Calculated properties

Formula & Space group & Case & Functional & E_surf [J m-2] \\
\hline
(10-10)-oriented Ti2Co3Ga surface & No. 164 & slab thickness = 10.6 Å & DFT-PBEsol & 2.51 \\